cubic boron nitride, (V_N + Be_B) complex, charge +1, spin 1/2, about C3v symmetry, nucleus: B with 3 N at 1.49 Å, with the most spin, mean of 3 alike; HSE06 hybrid DFT (remark: in a test radical the isotropic part was over 25% off the all-electron value); ¹¹B isotropic HFCC 14.7 MHz; A_dip(¹¹B) (A∥ = A_iso + 2A_dip) 11.1 MHz